First-principles data

Formula  Symmetry  Theory  Calculated VBM–CBM gap [eV]
orthorhombic strontium tellurate (SrTeO₄)  No. 60  DD-r2SCANH with spin-orbit coupling  6.1
tetragonal Sc₃In₂Ga  No. 123  r2SCAN  0.0
tetragonal LiAgAl₂Se₄  No. 82  DD-r2SCANH with spin-orbit coupling  3.8
YZnPO  R-3m  HSE06  2.1